DFT results

compound	space group	functional	K0 [GPa]
Zr3MoC4	I4/mmm	DFT-PBEsol	263